1. Ni2Si (space group Pnma), Ag solute, chemical-potential range limited by precipitation of the pure elements or by vacancies forming spontaneously, without other compounds as competing phases: DFT-r2SCAN (remark: not checked against measurements; the whole cell distorts, so it may depend on the cell's size; this route is in doubt) equilibrium Ea for interstitial diffusion from the ground-state site, Ni-rich 5.32 eV, equilibrium Ea for interstitial diffusion from the ground-state site, Si-rich 5.02 eV
2. polar orthorhombic (Pca21) ZrO2 with In on 6.25% of the cation sites and compensating vacancies on 1.56% of the O sites, (001) thin film, in-plane biaxial strain +2%, one Zr30In2O63 quasirandom supercell, homogeneous ferroelectric switching with the path passing through the tetragonal polymorph: r2SCAN+rVV10 (remark: not checked against measurements; the tetragonal structure is no minimum here, so the path may pass by others) energy of the switched state relative to the initial state, with the dopant sites unchanged 2.1 meV per formula unit, spontaneous polarisation along c, taken as half the switched charge 42.1 μC/cm2
3. MgAl2O4 spinel (space group Fd-3m), S on O's site, in the growth that favours it most, with chemical potentials relative to the elements of 0 eV for S and -2.89 eV for O: r2SCAN with HSE06 band edges (remark: an unsure finite-size correction; not checked against measurements) defect formation energy of the +4 charge state for EF at the valence band edge -2.99 eV, defect formation energy of the +3 charge state for EF at the valence band edge -1.69 eV
4. La-doped antipolar orthorhombic Pbca Hf0.5Zr0.5O2 with 12.5% La on the cation sites and 3.12% charge-compensating O vacancies on the O sites, coherent with the (111) plane of the polar phase at 0% biaxial strain, in its own most stable orientation, one SQS supercell (Hf14Zr14La4O62): HSE06 on r2SCAN+rVV10 geometries (remark: not checked against measurements) shift of the highest occupied level from its position in the polar Pca2_1 film, using anion alignment -0.06 eV, ΔE_CBM vs polar Pca21 film (anion alignment) -0.07 eV
5. LaCl3(10-10), reaction La(OCH3)* + 2 Cl* → La vacancy + LaCl2(OCH3)(g) at a top La atom (originally bonded to 8 Cl), 1.96 nm² cell: ωB97M-V//r2SCAN+rVV10 (remark: not checked against measurements) desorption energy of the etching product 5.35 eV
6. Ti adatom on Au(100): r2SCAN+rVV10 (remark: the adatom is metastable, as it's lower once it enters or rearranges the surface; functionals disagree on its spin) nearest Au neighbor distance at the minimum-energy binding site 2.59 Å, height above the topmost atom of the clean surface at the most stable adsorption site 1.36 Å, QTAIM (Bader) charge at the minimum-energy site 1.35 e, absolute Hirshfeld spin moment of the adatom at its most stable site 1.49 Bohr magnetons
7. HfO2/SiO2/Si0.75Ge0.25(001) (channel strained to Si), O atom (bonded to 2 Si at 1.66 Å with an angle of 162°; 3.0 Å from the defect's centre; 2.7 Å into the amorphous SiO2 from the SiO2/HfO2 interface nearest the channel's lower face) at a Si dangling bond (backed by two Ge and one Si) with added OH (charge 0; 0.3 Å into the amorphous SiO2 from the Si0.75Ge0.25/SiO2 interface at the channel's lower face) in a stack: r2SCAN ΔSCF on HSE06 geometries (remark: atoms' shifts narrowly missed their lab check; one small model of the interface; the alloy is an ordered stand-in) O 1s XPS peak shift on the binding-energy scale, measured from the mean position inside the defect-free amorphous SiO2 covering the top of the channel 0.34 eV
8. m-ZrO2, nearest-neighbor Ta(Zr)–N(O) pair, charge -1, spin 1/2, on the O site with 4 Zr at a mean 2.21 Å, about C1 symmetry, nucleus: Zr with 6 O at 2.07 to 2.32 Å and 1 N at 2.19 Å, 3.26 Å from the atom with the most spin: DFT-HSE06 (remark: hardly checked against measurements for such a metal; the isotropic part lacks core polarization) b(⁹¹Zr) (axial hf coupling, A∥ = a + 2b) 2.07 MHz
9. GaN, nearest-neighbor N(i)–Sc(Ga) pair, total magnetization (μB): 1 for q = +2, 2 for q = +1: HISS (remark: such values missed their lab check) vertical emission energy for radiative capture of an electron by the defect in charge state +2 1.55 eV, vertical photoionisation energy for hole release from charge state +2 2.51 eV
10. an O vacancy near the interface of Al2SiO5 on GaN(0001), 4.0 Å into the amorphous Al2SiO5 from interface 1, the Ga face, (0001), of GaN against Al2SiO5, at a site bonded to 2 Al + 1 Si: TASK (remark: one site in one model; a metastable level in HSE06; a nearby site is lower; a lower state of another sort isn't counted; includes a wider rearrangement of the stack; the same calculation in HSE06 missed its lab check) energy of the +1/0 transition level relative to the valence-band edge of GaN 1.91 eV
11. second transition state in the aqueous oxidation of the Si-H bond of Si(OH)3-H by H2O2 with HF, 3 further explicit waters, etchant at 1 mol/L, its parts already together, multistep oxidation; at this point: H-O forms, Si-H breaks, O-O breaks and H transfer: ωB97M-V/SMD//B3LYP-D4 Wiberg index of the scissile Si–H bond to the leaving group 0.54, partial charge on the central Si from IAO population analysis 1.72 e, q_IAO(leaving H) -0.20 e
12. shorted metal-ferroelectric-metal structure of Pca2_1 Hf0.5Zr0.5O2(001) with Ti-terminated TiN(111) as top and bottom electrodes, 8 cation planes thick, ordered alloy, rock-salt TiN strained to fit the film, abrupt single-domain model, polarization counted from cubic fluorite, with 1 O removed for each outermost cation at its top interface, polarized away from the top interface: RPBE on r2SCAN+rVV10 geometries (remark: not checked against measurements; the film became distorted at an interface) normal component of the electric field within the film (negative if directed against the polarisation) -3.6 MV/cm